{"formula": "an isolated pair of neutral Re and Ir atoms", "case": "lowest electronic state found, classical scattering by the repulsive part of the potential, Re striking Ir at rest, by laboratory energy", "xc": "scalar-relativistic r2SCAN", "remark": "not checked against measurements", "stopping cross section due to elastic nuclear collisions at 197 eV [eV Å²]": 508, "stopping cross section due to elastic nuclear collisions at 591 eV [eV Å²]": 1060, "stopping cross section due to elastic nuclear collisions at 1969 eV [eV Å²]": 2160, "stopping cross section due to elastic nuclear collisions at 5906 eV [eV Å²]": 3830}
{"formula": "free pair of neutral lutetium and tantalum atoms", "case": "lowest electronic state found, classical scattering by the repulsive part of the potential, Lu striking Ta at rest, by laboratory energy", "xc": "scalar-relativistic r2SCAN", "remark": "not checked against measurements", "stopping cross section due to elastic nuclear collisions at 197 eV [eV Å²]": 492, "stopping cross section due to elastic nuclear collisions at 590 eV [eV Å²]": 995, "stopping cross section due to elastic nuclear collisions at 1967 eV [eV Å²]": 2030, "stopping cross section due to elastic nuclear collisions at 5901 eV [eV Å²]": 3640}